First-principles data

Al1 Bi1 Te2 (C2/c, No. 15) | r2SCAN meta-GGA | formation enthalpy: -0.24 eV atom⁻¹
In2GaTe3 (P-3m1), -1% biaxial strain in the (0001) plane | SCAN | D(E) averaged from about 0.2 eV below to about 0.2 eV above EF: 0.371 states/eV per atom